At the DFT-r2SCAN level, Ti2CO (R-3m) shows a magnetization M of 0.00 μB per atom. At the DFT-r2SCAN level, HfNi₂Si (#62) shows a shear modulus G of 86 GPa and a Young's modulus of elasticity of 226 GPa. According to r2SCAN+rVV10, BiSn₂Li₅ (#164) has a magnetization M of 0.00 μB per atom. At the r2SCANh level, Sn₇CrO₁₆ (#148) shows a formation energy from the elements of -1.75 eV atom⁻¹. According to DFT-r2SCAN, Mn3ZnC (Pm-3m) has a formation energy from the elements of -0.12 eV atom⁻¹. According to r2SCAN+U, the (1-10) surface of Y16WMo15O48 (P-1) has a surface formation energy of 1.58 J m⁻². At the DFT-HSE06 level, GaZnAgTe₃ (#122) shows a V/N of 30.2 Å3/atom. At the DFT-HSE06 level, HgBa₂I₆ (#14) shows a calculated minimum direct band gap of 2.61 eV.